Computed values

With r2SCAN, we obtain for LaSnSbS6 (P312) (remark: doubtful) a m_e* of 0.70 m_0. Calculations on Li2HgSiSe2Te2 (Fmm2) with PBEsol yield a frequency of the lowest Γ-point optical mode (negative values denote imaginary frequencies) of 24.97 cm-1. Calculations on rock-salt ScP (Fm-3m) with HSE06 yield a max. Γ phonon freq. (computed cell) of 326.7 cm-1. With r2SCAN, we obtain for TiS (P63/mmc) a DOS within ~0.2 eV of E_F of 0.618 states/eV per atom and a ⟨v_F⟩ of 2.746 10⁵ m/s. With DD-r²SCANH, we obtain for GaSeI (C2/m) a computed band gap of 2.73 eV. With PET-OMAD-S (machine-learned potential), we obtain for ScPt2Zn (P4/mmm) a second-order elastic constant C44 of 61.52 GPa and a Poisson's ratio (Hill) of 0.367. With HSE03, we obtain for BaSc2Y (P4/mmm) (remark: without LO-TO splitting) a highest optical phonon frequency at Γ of 176 cm-1. With LDA, we obtain for La4Sb2S3 (P-3m1) a m_h* (harmonic average over directions) of 0.451 m_0. Calculations on Zr2VMo (R-3m) with PBEsol yield a K_0 of 136 GPa. With r²SCAN+D3(BJ), we obtain for HfTiTe6 (Pm) a D_calc of 7.322 g cm⁻³, a mean nearest-neighbour distance of 2.845 Å, an a of 5.892 Å, a b lattice parameter of 3.829 Å, a c-axis length of 10.07 Å and an angle between the a and c axes of the conventional cell of 98.01 deg. Calculations on Sc4PdAg3 (P4/mmm) with HSE06 yield a computed band gap of 0.00 eV. Calculations on SrAl2P2 (R-3m) with PBEsol+D3(BJ) yield an atomic volume of 21.9 Å3/atom.